{"compound": "ZrN", "space_group": "Fm3̄m", "system": "substrate-free layer, 0.69 nm thick, parallel to the (100) plane, number of atomic layers: 3, T: 300 K, transport axis: [011]", "method": "PBEsol + non-self-consistent spin-orbit coupling on rescaled r2SCAN geometries", "remark": "not checked against measurements", "ballistic Landauer conductance per unit width at μ − EF = -0.2 eV [G₀/nm]": 7.79, "ballistic Landauer conductance per unit width at μ − EF = -0.1 eV [G₀/nm]": 8.25, "ballistic Landauer conductance per unit width at μ − EF = +0.1 eV [G₀/nm]": 8.66, "ballistic Landauer conductance per unit width at μ − EF = +0.2 eV [G₀/nm]": 8.86}
{"compound": "hexafluoroacetylacetone (enol) adsorbed on hydroxylated wurtzite ZnO(10-10), with 3.0 terminal OH, 3.0 bridging OH and 3.0 H2O per nm²", "system": "molecular adsorption, coverage 0.75 nm⁻²", "method": "ωB97M-V//r2SCAN+rVV10", "remark": "not checked against measurements; at best metastable, as a reacted form is lower in r2SCAN+rVV10", "adsorption energy, defined as E(adsorbate/surface) − E(surface) − E(free adsorbate) [eV]": -0.72}
{"compound": "HMe-amd adsorbed on Al-terminated θ-CuAl2(001)", "system": "HMe-amd: N,N'-dimethylacetamidine", "method": "detailed balance with unit sticking on rev-vdW-DF2", "remark": "this method missed its lab check on binding energies", "common logarithm of the desorption rate coefficient k_des in s⁻¹ at 200 °C": -1.8, "common logarithm of the desorption rate coefficient k_des in s⁻¹ at 300 °C": 2.0, "common logarithm of the desorption rate coefficient k_des in s⁻¹ at 400 °C": 4.6}
{"compound": "OH-terminated amorphous SiO₂ (4.1 OH nm⁻²)", "system": "reaction [C8H11O2Si]* + Mo(CO)6 → [C8H11O2Si]Mo(CO)5* + CO at a full inhibitor layer of trimethoxy(phenyl)silane (bound by SiPh(OMe)3 + H* → SiC8H11O2* + CH4O; 2.1 per nm²), A = 1.45 nm², P = 10 Pa", "method": "transition-state theory on HSE06-D3(BJ)//r2SCAN+rVV10", "remark": "not checked against measurements; one patch of a glass that a learned potential made; the slab has a lower form; with estimated vibrations", "Arrhenius activation energy of the surface reaction starting from the adsorbed state at 250 °C [eV]": 1.31, "base-10 logarithm of the unimolecular rate constant from the adsorbed state in s⁻¹ at 250 °C": 0.5, "log10(k_−1/s⁻¹) for the reverse step at 250 °C": 8.4, "kB T² d ln k_des/dT for the gaseous product at 250 °C [eV]": 0.14, "log10 of the desorption rate constant of the gaseous product in s⁻¹ at 250 °C": 12.2, "log10 of the reactive sticking probability at 250 °C": -10.4}
{"compound": "elementary step Co(CO)₃(NO)* + * → Co(CO)₃* + NO* on Si-terminated CoSi₂(111)", "method": "harmonic transition-state theory on RPBE//rev-vdW-DF2", "remark": "the path may rise further; only an estimate, as no saddle converged; the reactant is unbound in this method, so this means little", "decadic logarithm of the forward rate coefficient in s⁻¹ at 200 °C": 3.7, "decadic logarithm of the forward rate coefficient in s⁻¹ at 300 °C": 5.1, "decadic logarithm of the forward rate coefficient in s⁻¹ at 400 °C": 6.2}
{"compound": "CHNH(a) → CNH(a) + H(a) on CoAl(110)-Al/Co", "method": "r2SCAN+rVV10//rev-vdW-DF2", "remark": "the same calculation in rev-vdW-DF2 missed its lab check; the slab's lower magnetic state isn't used", "Ea from the adsorbed reactant [eV]": 1.05}
{"compound": "second transition state in the aqueous cleavage of the Si-Si bond of SiH2(OH)-SiH2SiH3 (a cluster model of silicon) by F⁻", "system": "3 further explicit waters, etchant at 1 mol/L, associative path; at this point: Si-Si breaks", "method": "B3LYP-D4/C-PCM", "Si–Si distance to the leaving group [angstrom]": 3.006, "imaginary frequency magnitude [1/cm]": 144}
{"compound": "hydroxylated m-ZrO₂(1̄11) surface (4.5 bridging OH/nm²)", "system": "reaction O-[C4H12NSi]* + Ru(EtCp)2 → O-Ru(EtCp)* + [C4H12NSi]EtCp* (Ru(EtCp)2 = bis(ethylcyclopentadienyl)ruthenium) at a full inhibitor layer of bis(dimethylamino)dimethylsilane (bound by SiMe2(NMe2)2 + H* → SiC4H12N* + C2H7N; 2.3 per nm²), less one molecule per cell,, A = 1.33 nm², P = 10 Pa", "method": "transition-state theory on HSE06-D3(BJ)//r2SCAN+rVV10", "remark": "not checked against measurements; from a constrained structure, not a true saddle; the final products' energy is unknown; with estimated vibrations", "base-10 logarithm of the per-site net rate in s⁻¹ at 150 °C, assuming no competing reactions": -73.6, "base-10 logarithm of the per-site net rate in s⁻¹ at 250 °C, assuming no competing reactions": -59.2, "base-10 logarithm of the per-site net rate in s⁻¹ at 350 °C, assuming no competing reactions": -50.0}
{"compound": "aqueous cleavage of the Hf-O bond of HfF3-OSi(OH)3 (a cluster model of a silicate of Hf) by acid hydrolysis with H3O⁺", "system": "3 extra explicit H2O, [etchant] = 1 M, hydrolysis pathway", "method": "ωB97M-V/C-PCM//B3LYP-D4", "remark": "this method missed its lab check; the change with temperature is unreliable; the metal has fewer neighbors than in many solids, so may react far more easily than its film; the metal may hold too few waters; ωB97M-V's barriers on metals are below measured ones; forms with a further bridge, which can be much lower, were left out", "log10 of the per-bond transition state theory rate in s⁻¹ at 80 °C in 1 M etchant": 8.1, "log10 of the per-bond transition state theory rate in s⁻¹ at 160 °C in 1 M etchant": 8.9}
{"compound": "loss of one ligand from Al(CH₃CH(CH₂)CH₃)3* to form Al(CH₃CH(CH₂)CH₃)2* and CH₃CH(CH₂)CH₃* on aluminum/nickel-terminated NiAl(110)", "method": "r2SCAN+rVV10//rev-vdW-DF2", "remark": "the same calculation in rev-vdW-DF2 missed its lab check", "Ea from the adsorbed reactant [eV]": 0.05, "ETS − E(gas-phase reactant) [eV]": -1.33}
{"compound": "amorphous 2:2:1 indium-gallium-zinc oxide", "system": "nearest metal to an H on metal at interstitial H (charge -1)", "method": "r2SCAN", "remark": "such values missed their lab check; a learned potential made the glass; some sites include a lasting rearrangement of the glass; most sites probably have a lower form", "⁷¹Ga nuclear quadrupole coupling constant C_Q (largest absolute value, 10 sites with Ga in that position) [MHz]": 29.2, "⁷¹Ga NMR C_Q magnitude spread (1σ, 10 sites where that atom is Ga) [MHz]": 6.0, "size of the quadrupole coupling C_Q of ⁷¹Ga (mean over the 3 sites where it's bonded to 3 O and 1 H) [MHz]": 19.7, "size of the quadrupole coupling C_Q of ⁷¹Ga (mean over the 6 sites where it's bonded to 4 O and 1 H) [MHz]": 18.2}
{"compound": "wurtzite AlN", "system": "(0001) film at -2% biaxial strain", "method": "LDA", "remark": "not checked against measurements", "longitudinal bulk acoustic wave velocity along the c axis, open circuit [km/s]": 11.48}
{"compound": "hydrogenated amorphous silicon carbide (SiC:H) with 42% H (modelled as Si40C44H60)", "system": "one Ne atom, at one cell's bottleneck, centred 1.37 Å from the nearest atom of the undisturbed glass, closest contact Ne to H 2.03 Å, at the transition state", "method": "r2SCAN+rVV10", "remark": "the glass is a bond-switching model", "net charge on the Ne atom by Bader partitioning [e]": -0.04, "greatest distance moved by any atom of the glass [angstrom]": 1.05, "energy cost of deforming the glass [eV]": 0.14}
{"compound": "Ga in place of one Ni atom 4.4 Å below the Ni-terminated δ-Ni2Si(100) surface", "system": "axes b < a < c", "method": "BEEF-vdW on rescaled rev-vdW-DF2 geometries", "remark": "the same calculation in rev-vdW-DF2 missed its lab check on pure metals; the clean slab may be magnetic", "Ga_Ni defect formation energy with chemical potentials from gas-phase GaH₃ minus 3/2 H₂ for Ga and the ferromagnetic elemental solid for Ni [eV]": 0.09}
{"compound": "loss of CH₃* from Al(CH₃)* to leave Al* on the Ru(0001) facet", "method": "RPBE//rev-vdW-DF2", "Ea from the adsorbed reactant [eV]": 1.21}
{"compound": "Mn impurity in a Σ7 [1̄11](321) symmetric tilt boundary of FCC Rh", "system": "on Rh sites, solute coverage 1.23 atoms/nm²", "method": "r2SCAN + Landauer transport", "remark": "this method missed its lab check on pure metals' clean boundaries; what a magnetic solute adds depends strongly on the functional; may not be converged", "excess specific resistance relative to the clean boundary [fΩ m²]": 0.038, "AR [fΩ m²]": 0.541, "average electron reflection coefficient [%]": 55.6, "Landauer–Büttiker conductance per unit area [×10¹⁵ S/m²]": 1.027}
{"compound": "shorted metal-ferroelectric-metal structure of Pca2_1 Hf₀.₅Zr₀.₅O₂(111) with Ru(0001) as top and bottom electrodes", "system": "6 cation monolayers, chemically ordered, hcp Ru epitaxially strained to the film, sharp interfaces, monodomain, P referenced to Fm-3m fluorite, 1/2 ML H added at the top interface (1 ML = one per outermost cation), P pointing down", "method": "RPBE on r2SCAN+rVV10 geometries", "remark": "not checked against measurements", "E⊥ in the film (normal to the film plane, negative if opposing P) [MV/cm]": 0.8}
{"compound": "H interstitial in amorphous In-Zn-O (In:Zn = 1:5)", "system": "q = -1, hydroxyl site: O coordinated by Zn (2.01 Å), Zn (2.03 Å), Zn (2.10 Å), next O 2.88 Å away from H", "method": "r2SCAN", "remark": "a learned potential made the glass; this method's wavenumbers just missed their lab check", "harmonic O-H stretching frequency [1/cm]": 3418, "d_O-H [angstrom]": 0.977, "QTAIM charge of H [e]": 0.51}
{"compound": "clean (111) surface of copper", "system": "(2,4-dimethylpentadienyl)(ethylcyclopentadienyl)ruthenium adsorbed, A = 0.88 nm² per cell", "method": "r2SCAN+rVV10", "remark": "crowded by its periodic images", "closest H···Cu contact, H of the molecule to Cu of the surface [angstrom]": 2.24, "net Bader charge on the adsorbed molecule [e]": -0.02}
{"compound": "amorphous Al2O3 with 7.2 OH per nm²", "system": "reaction O-H* + SiMe3(NEt2) → O-SiMe3* + HNEt2 (SiMe3(NEt2) = (diethylamino)trimethylsilane), 1.11 nm² cell", "method": "optB88-vdW//r2SCAN+rVV10", "remark": "r2SCAN+rVV10 missed its lab check on barriers; one patch of a glass that a learned potential made; the slab has a lower form", "reaction barrier from the adsorbed state [eV]": 0.90, "transition-state energy relative to the separated reactants [eV]": -0.37}
{"compound": "pristine molybdenum (110) substrate", "system": "F atom (bonded to C; F-C 1.38 Å; one of 3 alike) of intact adsorbed hexafluoroacetylacetone (enol), coverage 0.89 × 10¹⁴ cm⁻²", "method": "r2SCAN ΔSCF on r2SCAN+rVV10 geometries", "remark": "not checked against measurements", "core-level F 1s binding-energy shift (relative to F bonded to C in gaseous Hhfac, 1.34 Å from its heavy neighbour, after adding the adsorbate-free surface's work function) [eV]": -2.29, "initial-state part of the F 1s shift (relative to F bonded to C in gaseous Hhfac, 1.34 Å from its heavy neighbour, after adding the adsorbate-free surface's work function) [eV]": 0.33, "final-state (screening) part of the F 1s shift (relative to F bonded to C in gaseous Hhfac, 1.34 Å from its heavy neighbour, after adding the adsorbate-free surface's work function) [eV]": -2.62}
{"compound": "an isolated pair of neutral K and Pd atoms", "system": "lowest electronic state found, relative to the separate atoms", "method": "scalar-relativistic r2SCAN", "remark": "not checked against measurements", "interaction energy ΔE_int at 1.2 Å [eV]": 46.66, "interaction energy ΔE_int at 1.3 Å [eV]": 29.50, "interaction energy ΔE_int at 1.4 Å [eV]": 18.26, "interaction energy ΔE_int at 1.5 Å [eV]": 10.94, "interaction energy ΔE_int at 1.6 Å [eV]": 6.246, "interaction energy ΔE_int at 1.8 Å [eV]": 1.428}
{"compound": "Al(CH₃CH(CH₂)CH₃)Br₂* on Al-terminated Al₃Ta(110)", "method": "optB88-vdW//rev-vdW-DF2", "remark": "the same calculation in rev-vdW-DF2 missed its lab check", "energy of adsorption (negative = exothermic) [eV]": -2.25, "formation energy w.r.t. Al(s) + HBr(g) + CH₄(g) + H₂(g) [eV]": -2.10}
{"compound": "the aqueous cleavage of the Si-H bond of SiH(SiH3)2-H (a cluster model of silicon) by HF2⁻", "system": "6 further explicit waters, etchant at 1 mol/L, associative path", "method": "ωB97M-V/SMD//B3LYP-D4", "remark": "this method missed its lab check", "Gibbs energy of activation at 25 °C taken as the largest increase from the reactants or any preceding minimum [kJ/mol]": 84.9, "log10 of the per-bond transition state theory rate in s⁻¹ at 25 °C in 1 M etchant": -2.1, "log10 of the bimolecular Eyring rate constant per bond (L mol⁻¹ s⁻¹, 25 °C, dilute limit)": -2.1}